{"formula": "Ca2PtO4", "sg": "Cmmm", "xc": "r²SCAN", "κ_lat along the a axis at room temperature from the phonon Boltzmann equation in r2SCAN [W/(m·K)]": 14.25, "κL along b at room temperature (r2SCAN, phonon BTE) [W/(m·K)]": 12.87, "lattice contribution to the c-axis thermal conductivity at room temperature from Boltzmann transport theory at the r2SCAN level [W/(m·K)]": 42.84, "cutoff MFP giving half of the total lattice thermal conductivity at room temperature by the BTE with the r2SCAN meta-GGA [nm]": 54.8, "r2SCAN-BTE orientationally averaged lattice thermal conductivity at room temperature in the isotopically pure limit [W/(m·K)]": 23.67, "Γ_4ph/Γ_total of heat-carrying phonons at room temperature (r2SCAN, BTE) [%]": 5.0}
{"formula": "La4Ni2InB6", "sg": "Cmmm", "xc": "r²SCAN", "shear modulus G [GPa]": 33, "E-modulus [GPa]": 84}
{"formula": "Ga4TeSe3", "sg": "Cm", "xc": "r2SCAN+rVV10", "formation energy [eV atom⁻¹]": -0.6}
{"formula": "Cu2SiTeSe2", "sg": "Imm2", "xc": "r²SCAN", "theoretical Eg^dir [eV]": 0.51}
{"formula": "2H-LiNbS2", "sg": "P63/mmc", "xc": "Boltzmann equation in r2SCAN", "off-diagonal share of the lattice thermal conductivity at room temperature from r2SCAN Boltzmann transport [%]": 1.00, "r2SCAN Boltzmann-transport lattice thermal conductivity anisotropy (highest/lowest direction) at room temperature": 7.48, "smallest principal value of the lattice thermal conductivity tensor at room temperature calculated with the r²SCAN functional [W/(m·K)]": 2.58, "average phonon broadening relative to mode frequency at room temperature from the BTE with the r2SCAN functional [%]": 1.40, "r2SCAN BTE lattice thermal conductivity at room temperature, averaged over x, y and z [W/(m·K)]": 13.71}
{"formula": "ruarsite (RuAsS)", "experiment": "optical gap = 1.2 eV (arsenopyrite type, 298 K, approximate, diffuse reflectance)", "xc": "HSE06+D3", "theoretical energy gap [eV]": 1.6}
{"formula": "Ti3Re", "sg": "Fm-3m", "xc": "r²SCAN", "net magnetization [μB per atom]": 0.6}
{"formula": "α-Cu(IO3)2", "xc": "r2SCAN+U with the gap of HSE06, with independent particles", "film k at 193 nm": 1.00, "film n at 193 nm": 2.40}